Simulation summary

LiBH$_{3}$ [C2/m] by PBEsol → magnetic moment 0.00 Bohr magnetons per atom
ReAlSi [C2/m] by r2SCAN+rVV10 → magnetic moment 0.00 Bohr magnetons per atom
RbKSiS$_{3}$ [C2/m] by r2SCAN+rVV10 → magnetic moment 0.00 Bohr magnetons per atom
BaPbTi2O6 [I4mm] by r2SCAN → magnetic moment 0.00 Bohr magnetons per atom
SrAgI [P$\bar{3}$m1] by r2SCAN+rVV10 → magnetic moment 0.00 Bohr magnetons per atom
Li2Nd2Ti3O10 [P21/c] by r2SCAN (remark: 4f moments left out) → magnetic moment 0.00 Bohr magnetons per atom
Re$_{3}$Tc [P6$_{3}$/mmc] by LDA → magnetic moment 0.00 Bohr magnetons per atom
RbK₃Nb₃SbO₁₂ [#8] by r2SCAN → magnetic moment 0.00 Bohr magnetons per atom
NaAlSi$_{2}$O$_{6}$ [P4$_{3}$2$_{1}$2] by r2SCAN → magnetic moment 0.00 Bohr magnetons per atom
Sc$_{2}$Sn$_{7}$ [I$\bar{4}$m2] by r2SCAN → magnetic moment 0.00 Bohr magnetons per atom
Rb$_{2}$NbVO$_{6}$ [C2/m] by PBEsol → magnetic moment 0.00 Bohr magnetons per atom
Ba3TaCuAs4 [P21/m] by HSE06 → magnetic moment 0.00 Bohr magnetons per atom
KMo$_{3}$S$_{6}$ [P$\bar{6}$2m] by r2SCAN+rVV10 (remark: the magnetic order is undecided) → magnetic moment 0.00 Bohr magnetons per atom
LiCuSb [P4/nmm] by r2SCAN → magnetic moment 0.00 Bohr magnetons per atom
Nb$_{4}$C$_{2}$PS$_{2}$ [R3m] by r2SCAN+rVV10 → magnetic moment 0.00 Bohr magnetons per atom
CsPd5AlTe2 [P4/mmm] by r2SCAN+rVV10 → magnetic moment 0.00 Bohr magnetons per atom
YMgPdSn [F$\bar{4}$3m] by r2SCAN → magnetic moment 0.00 Bohr magnetons per atom
Rb$_{2}$AgAuBr$_{6}$ [C2/m] by r2SCAN+rVV10 → magnetic moment 0.00 Bohr magnetons per atom
LiNi3Sn2 [P6/mmm] by r2SCAN → magnetic moment 0.00 Bohr magnetons per atom
Y$_{2}$Zr$_{3}$O$_{9}$ [P1] by HSE06 → magnetic moment 0.00 Bohr magnetons per atom
KIn$_{2}$P$_{2}$ [P2/m] by r2SCAN → magnetic moment 0.00 Bohr magnetons per atom
YCuS$_{2}$ [Pnma] by r2SCAN+rVV10 → magnetic moment 0.00 Bohr magnetons per atom
GaOF [Pmn2$_{1}$] by r2SCAN+D4 → magnetic moment 0.00 Bohr magnetons per atom
Ca$_{2}$MgAl$_{2}$ [Immm] by r2SCAN → magnetic moment 0.00 Bohr magnetons per atom
MgHfN$_{2}$ [R$\bar{3}$m] by HSE06 → magnetic moment 0.00 Bohr magnetons per atom
K3BiS3 [P213] by PBEsol → magnetic moment 0.00 Bohr magnetons per atom
CsTlSb2O4 [C2] by r2SCAN+rVV10 → magnetic moment 0.00 Bohr magnetons per atom
Li$_{2}$Th$_{5}$As$_{2}$O$_{8}$ [I4/mmm] by r2SCAN → magnetic moment 0.00 Bohr magnetons per atom
Rb$_{2}$ZnSiTe$_{4}$ [I$\bar{4}$2m] by r2SCAN → magnetic moment 0.00 Bohr magnetons per atom
AgPtTe3 [R3m] by optB86b-vdW → magnetic moment 0.00 Bohr magnetons per atom
KAlGe [P4/nmm] by r2SCAN → magnetic moment 0.00 Bohr magnetons per atom
AlSi$_{3}$As [Cc] by r2SCAN+rVV10 → magnetic moment 0.00 Bohr magnetons per atom